First-principles data

Calculations on orthorhombic Fe₅Si (No. 65) with r2SCAN yield a net spin moment of 2.08 μB per atom.
Calculations on ZnV2O4 (P1) with r2SCAN+U yield a net spin moment of 0.00 μB per atom.
Calculations on Sr2LaPtO6 (P21/c) with r2SCAN yield a net spin moment of 0.10 μB per atom.
With r2SCAN, we obtain for orthorhombic Co₈Ge₂B₃ (No. 59) a net spin moment of 0.00 μB per atom.
With r2SCAN+U, we obtain for Li₆CoCl₈ Suzuki phase a net spin moment of 0.00 μB per atom.
With r2SCAN, we obtain for orthorhombic Eu₂BiVO₆ (No. 36) a net spin moment of 1.40 μB per atom.
Calculations on LaYAuZn (P4mm) with r2SCAN yield a net spin moment of 0.05 μB per atom.
With r2SCAN+U, we obtain for Ra2ScUO6 (Fm-3m) a net spin moment of 0.00 μB per atom.
With r2SCAN, we obtain for orthorhombic CoRuAlSi (No. 47) a net spin moment of 0.00 μB per atom.
With r2SCAN, we obtain for rock-salt manganese mononitride (No. 225) a net spin moment of 0.00 μB per atom.
Calculations on monoclinic Cu₂Mg₃(AsO₄)₃ (No. 15) with r2SCAN yield a net spin moment of 0.00 μB per atom.
With r2SCAN+U, we obtain for monoclinic CuUO₄ (copper uranate) (No. 14) a net spin moment of 0.00 μB per atom.
Calculations on orthorhombic Tl₂CdFeF₆ (No. 71) with r2SCAN+U yield a net spin moment of 0.00 μB per atom.
With r2SCAN, we obtain for tetragonal ordered La₇In₀.₅Al₀.₅ (No. 123) a net spin moment of 0.00 μB per atom.
Calculations on tetragonal NiRh₂Pt (No. 119) with r2SCAN yield a net spin moment of 0.42 μB per atom.
With r2SCAN, we obtain for orthorhombic WMn₂B (No. 63) a net spin moment of 0.00 μB per atom.
With r2SCAN, we obtain for orthorhombic Y₃RhSn₂ (No. 62) a net spin moment of 0.05 μB per atom.
Calculations on orthorhombic SrCa₂Ga (No. 63) with r2SCAN yield a net spin moment of 0.23 μB per atom.
Calculations on caledonite (Pb₅Cu₂(CO₃)(SO₄)₃(OH)₆) with r2SCAN+rVV10 yield a net spin moment of 0.00 μB per atom.
Calculations on ScFeRhSi2 (I-4m2) with r2SCAN yield a net spin moment of 0.00 μB per atom.
Calculations on cubic Ti₆AuGa (No. 200) with r2SCAN yield a net spin moment of 0.00 μB per atom.
With r2SCAN+rVV10, we obtain for monoclinic Cs₂Na₂USe₄ (No. 12) a net spin moment of 0.00 μB per atom.
With r2SCAN+rVV10, we obtain for RbAg2ThCl8 (P-1) a net spin moment of 0.00 μB per atom.
Calculations on tetragonal Rb₂CdCrCl₆ (No. 139) with r2SCAN+U+rVV10 yield a net spin moment of 0.40 μB per atom.